First-principles data

When In3Al2Ga2P2As5 (space group Cm) is calculated with MACE-MPA-0 (machine-learned potential), the compression modulus is 65 GPa.
When Y4Sc3GaC4O4 (space group Pm) is calculated with SevenNet-0 (machine-learned potential), the compression modulus is 127 GPa.
We ran PBEsol on Cd6S5Se (space group C222) and found that its compression modulus is 60 GPa.
We ran SevenNet-l3i5 (machine-learned potential) on Ti5In (space group Amm2) and found that its compression modulus is 108 GPa.
When Ca3Ag3AsP2 (space group P-6) is calculated with MACE-MPA-0+D3(BJ) (machine-learned potential), the compression modulus is 77 GPa.
When Mg2HgSe3 (space group Cc) is calculated with MACE-MPA-0+D3(BJ) (machine-learned potential), the compression modulus is 48 GPa.
When AlGa3S4Se2 (space group Cm) is calculated with PBEsol, the compression modulus is 28 GPa.
When Au3Ag2CuIn2 (space group Cm) is calculated with PBEsol, the compression modulus is 110 GPa.